Simulation summary

## the aqueous cleavage of the Si-N bond of Si(NH2)3-NHSi(NH2)3 (a cluster model of silicon nitride) by HF with H3O⁺, 3 further explicit waters, etchant at 1 mol/L, its parts already together, associative path
ωB97M-V/SMD//B3LYP-D4 results
remark: this method missed its lab check
electronic energy of the sixth intermediate relative to the separated reactants (adduct): -228.4 kJ/mol
electronic energy of the seventh transition state relative to the separated reactants (H transfer): -219.5 kJ/mol
electronic energy of the seventh intermediate relative to the separated reactants (adduct): -236.2 kJ/mol
electronic energy of the eighth transition state relative to the separated reactants (Si-N breaks): -217.1 kJ/mol
product complex (PC) electronic energy relative to infinitely separated reactants: -261.0 kJ/mol